DFT results

MgEu4Tl (space group Fmmm, orthorhombic); PBE+U; volume: 38.1 Å³/atom
Ni2WSn (space group Fm-3m, cubic), on the lattice of Ni2MnSn; DFT (LDA); density of states within about 0.2 eV of the Fermi level: 1.072 states/eV per atom; mean Fermi velocity: 2.830 10⁵ m/s; largest spin moment on one atom: 0.000 μB
MgCdZn2O4 (space group C2, monoclinic), C2 order; mBJ; hole mass (harmonic mean over directions): 1.374 m_e
Cs4SnPI3 (space group P-6m2, hexagonal), +1% uniaxial strain along [0001]; DFT-PBE; lattice constant a: 11.00 Å; lattice constant c: 5.048 Å; density: 3.333 g/cm³; mean distance to the nearest neighbour: 3.504 Å; shortest distance from Cs to its first shell of neighbours: 3.546 Å; longest distance from Cs to its first shell of neighbours: 4.353 Å